Task: estimate the HSE06 result for Au on the C site in 3C-SiC.
Answer: nearest-neighbour Au–Si distance, charge state +3 2.32 Å, Au off-site displacement, q = +3 0.01 Å, nearest-neighbour Au–Si distance, charge state +2 2.29 Å, Au off-site displacement, q = +2 0.14 Å, nearest-neighbour Au–Si distance, charge state +1 2.29 Å and Au off-site displacement, q = +1 0.29 Å

Task: estimate the DD-RSH-CAM result for Au on the Si site in ordered Ge0.25Si0.75 [P-4m2] (ordered alloy, 2g site coordinated by 2 Si and 2 Ge, mean distance 2.38 Å).
Answer: nearest-neighbour Au–Si distance, charge state +1 2.43 Å, Au off-site displacement, q = +1 0.07 Å, nearest-neighbour Au–Si distance, charge state 0 2.38 Å, Au off-site displacement, q = 0 0.19 Å, nearest-neighbour Au–Si distance, charge state -1 2.37 Å and Au off-site displacement, q = -1 0.15 Å